Calculated properties

1. Y2PtTe (space group R3m, No. 160), (11-20) slab, 12.4 Å slab: GGA-PBEsol density of states within about 0.2 eV of the Fermi level 0.402 states/eV per atom
2. HfTa2Nb2C5 (space group C2/m): r2SCAN+SOC density of states within about 0.2 eV of the Fermi level 0.301 states/eV per atom
3. Ti6CuGa2 (space group P-62m, No. 189), (10-10) slab, 18.8 Å slab: HSE06 hybrid DFT density of states within about 0.2 eV of the Fermi level 0.725 states/eV per atom
4. TiNiSi2 (space group P4/nmm), (100) surface, 10.7 Å film: vdW-DF density of states within about 0.2 eV of the Fermi level 0.724 states/eV per atom
5. NiCuAl (space group Cmcm, No. 63), (010) slab, 11.7 Å slab: HSEsol (remark: doubtful) density of states within about 0.2 eV of the Fermi level 0.367 states/eV per atom
6. iridium (Ir) (space group R-3m, No. 166), (0001) slab, 13.3 Å slab: r2SCAN+SOC density of states within about 0.2 eV of the Fermi level 1.153 states/eV per atom
7. Y3CuAl5 (space group P-62m, No. 189), (10-10) slab, 12.0 Å slab: vdW-DF3-opt1 (remark: doubtful) density of states within about 0.2 eV of the Fermi level 0.513 states/eV per atom
8. FePt2Au (space group R-3m, No. 166), (11-20) slab, 5.5 Å slab: r2SCAN+rVV10 density of states within about 0.2 eV of the Fermi level 0.621 states/eV per atom, spin polarisation near the Fermi level -51.10 %, largest spin moment on one atom 3.428 μB
9. SrRh2Sn2 (space group I4/mmm, No. 139), (100) slab, 6.6 Å slab: HISS density of states within about 0.2 eV of the Fermi level 0.502 states/eV per atom
10. PtAg3 (space group R-3m, No. 166): r2SCAN+SOC density of states within about 0.2 eV of the Fermi level 0.334 states/eV per atom, mean Fermi velocity 9.476 10⁵ m/s
11. PtAgBi2 (space group P-3m1, No. 164), (10-10) slab, 11.5 Å slab: mBEEF density of states within about 0.2 eV of the Fermi level 0.412 states/eV per atom
12. Pt8PdAl2 (space group C2/m, No. 12), (001) slab, 5.9 Å slab: vdW-DF3-opt2 density of states within about 0.2 eV of the Fermi level 0.855 states/eV per atom
13. bct Sn (space group I4/mmm), (001) surface, 6.7 Å film: HSE06 hybrid DFT (remark: doubtful) density of states within about 0.2 eV of the Fermi level 0.385 states/eV per atom
14. MgPdAuZn, (110) film, about 13 Å thick, with Cu for the outermost Au: HSE06 hybrid DFT density of states within about 0.2 eV of the Fermi level 0.331 states/eV per atom
15. Hf2Co2Zn (space group Immm, No. 71), (010) slab, 10.3 Å slab: DFT-LDA density of states within about 0.2 eV of the Fermi level 0.831 states/eV per atom
16. La3RhPt2In3 (space group P-62m, No. 189), (10-10) slab, 19.9 Å slab: GGA-PBEsol density of states within about 0.2 eV of the Fermi level 0.713 states/eV per atom
17. NbNiAl2 (space group P4/mmm), (110) surface, 10.1 Å film: BLYP density of states within about 0.2 eV of the Fermi level 0.469 states/eV per atom
18. CaAuInGa (space group Cmc2_1, No. 36): DFT-LDA density of states within about 0.2 eV of the Fermi level 0.330 states/eV per atom
19. Ca3PtAl3Sn2, (10-10) slab, ~12 Å thick, indexed on the ordered crystal's axes, outermost Ca replaced by Sr: DFT-LDA density of states within about 0.2 eV of the Fermi level 0.494 states/eV per atom
20. BaNiSi (space group P4/nmm, No. 129), (101) slab, 11.1 Å slab: GGA-PBEsol density of states within about 0.2 eV of the Fermi level 0.768 states/eV per atom
21. MnPdP (space group P4/nmm, No. 129): PBEsol+SOC density of states within about 0.2 eV of the Fermi level 0.412 states/eV per atom, largest spin moment on one atom 1.877 μB, largest orbital moment on one atom, in size 0.021 μB
22. BaSr3Pd (space group I4mm, No. 107), (100) slab, 9.1 Å slab: r2SCAN meta-GGA density of states within about 0.2 eV of the Fermi level 0.696 states/eV per atom
23. Hf2CuGa (space group Fm-3m, No. 225): r2SCAN meta-GGA density of states within about 0.2 eV of the Fermi level 0.307 states/eV per atom, mean Fermi velocity 3.360 10⁵ m/s
24. CaLa2Ni4Ga2 (space group C2/m, No. 12), (001) slab, 8.0 Å slab: MS-B86bl density of states within about 0.2 eV of the Fermi level 0.622 states/eV per atom
25. CaCu2Ge (space group P6_3/mmc, No. 194), (10-10) slab, 3.6 Å slab: GGA-PBEsol (remark: doubtful) density of states within about 0.2 eV of the Fermi level 0.358 states/eV per atom
26. ZrPd2In, (110) slab, approximately 7 Å thick, with Al on the outermost In sites: GGA-PBEsol (remark: doubtful) density of states within about 0.2 eV of the Fermi level 0.669 states/eV per atom
27. Zr3Fe (space group Cmcm), (100) surface, 8.1 Å film: r2SCAN meta-GGA density of states within about 0.2 eV of the Fermi level 0.944 states/eV per atom, spin polarisation near the Fermi level -8.49 %, largest spin moment on one atom 2.633 μB
28. MoVS3Se (space group Pm, No. 6), 2D sheet, 2 ML: HISS density of states within about 0.2 eV of the Fermi level 0.276 states/eV per atom
29. CoNiGe, (10-10) slab, ~11 Å thick, indexed on the ordered crystal's axes, outermost Co replaced by Ru: GGA-PBEsol density of states within about 0.2 eV of the Fermi level 1.066 states/eV per atom, spin polarisation near the Fermi level -21.66 %, largest spin moment on one atom 0.805 μB
30. BaIrNiAs2 (space group I-4m2), (100) surface, 6.0 Å film: HSE06 hybrid DFT density of states within about 0.2 eV of the Fermi level 0.230 states/eV per atom
31. SrPtZn (space group P6_3/mmc, No. 194), (11-20) slab, 6.5 Å slab: AM05 (remark: doubtful) density of states within about 0.2 eV of the Fermi level 0.387 states/eV per atom
32. BaIr2As2 (space group I4/mmm, No. 139), (101) slab, 15.4 Å slab: r2SCAN+D3(BJ)-ATM+SOC density of states within about 0.2 eV of the Fermi level 0.380 states/eV per atom